La2PdSi3 (P6/mmm); r²SCAN+rVV10+SOC; density of states within about 0.4 eV of the Fermi energy 0.400 states/eV per atom
Mg8Ag6Sn, (10-11) slab, ca. 13 Å thick, in the ordered crystal's own setting, outermost Ag sites occupied by Zn; DFT-PBEsol; work function Φ 3.96 eV
Ca3Al2Ge4 (C2/m); DFT-PBEsol; volume per atom 21.7 Å3/atom
MgRh4Ge6 (I-42m); PET-OMAD-S (machine-learned potential); Voigt–Reuss–Hill shear modulus 55.67 GPa; isotropic Young's modulus in the Voigt–Reuss–Hill (VRH) scheme 147.5 GPa; second-order elastic constant C11 228.9 GPa; second-order elastic constant C12 91.67 GPa; second-order elastic constant C13 93.58 GPa; second-order elastic constant C33 247.5 GPa
(010)-oriented La3Ni2Ge2 surface (Immm), slab thickness = 8.6 Å; HISS (remark: doubtful: it includes the strain energy of another functional's geometry); E_surf 1.13 J/m²
Pd3Ni (P4/mmm); DFT-r2SCAN; lattice parameter a 2.748 Å; lattice constant c 7.386 Å
YPdGe2 (C2/m), nickel incorporated on the palladium sublattice (NiPd), sublattice concentration 1/8; DFT-r2SCAN (remark: doubtful: the cells may differ in a second way, such as a distortion that only some of them made, so their differences needn't come from the stated change); lattice parameter a 16.84 Å; lattice parameter b 8.697 Å; lattice constant c 4.307 Å; volume change per atom -1.290 %
Y6GaSb2 (P-62m); PET-OMat-S (machine-learned potential); Voigt–Reuss–Hill shear modulus 31.49 GPa; isotropic Young's modulus in the Voigt–Reuss–Hill (VRH) scheme 80.22 GPa; second-order elastic constant C11 96.12 GPa; second-order elastic constant C12 44.45 GPa; second-order elastic constant C13 41.52 GPa; second-order elastic constant C33 85.56 GPa
Zr2Ti3C4N (Immm); DFT-r2SCAN; calculated E_gap 0.00 eV
MgRh2Pt (P4/mmm), neutral vacant platinum site (VPt), 32-atom supercell, elemental reference states; DFT-PBEsol; E_form 2.67 eV
β-TeI (C2/m), sheet, 2 layers; rVV10; electron effective mass m* 0.33 m₀
ZrWCoSi2 (I-4m2); DFT-r2SCAN; lattice parameter a 3.742 Å; lattice constant c 10.88 Å
Mg9Si5 (P63/m), Pt substituting for Si (site 3 of 3), 1 in 10; DFT-PBEsol; density of states within about 0.4 eV of the Fermi energy 0.237 states/eV per atom
Ta3W2Mo4 (P-3m1), titanium incorporated on the tantalum sublattice (TiTa) (14-fold site), sublattice concentration 1/12; DFT-r2SCAN; density of states within about 0.4 eV of the Fermi energy 0.521 states/eV per atom
Sc2TeSe (R3m), iodine incorporated on the tellurium sublattice (ITe), doped with 25% iodine; DFT-r2SCAN; lattice parameter a 3.902 Å; lattice constant c 20.84 Å; average nearest-neighbor distance at the 6-coordinate dopant site 3.129 Å; volume change per atom 0.983 %
KCdBiCl6 (P312), neutral vacant chlorine site (VCl), 27-atom supercell, elemental reference states; mBEEF (remark: doubtful: it includes the strain energy of another functional's geometry); E_form 3.00 eV